Calculated properties

- hydroxylated (101) face of α-cristobalite SiO2 with 4.9 OH nm⁻² present as single silanols, band of the Si-O stretch of OH bonded to Ga and Si (mixed with the Si-O stretch of OH bonded to Hf and Si; one mode per cell) at the reacting site after the step Ga-O-H* + HfCl4 → Ga-O-HfCl3* + HCl (earlier: GaMe3 binds at O-H and loses Me as CH4, then H2O replaces the grafted group's Me with OH, releasing CH4 (twice)), slab model with a cell area of 1.6 nm²: rev-vdW-DF2 (remark: not checked against measurements; the product may have lower forms) infrared intensity (per cell, field normal to the surface) 13 km/mol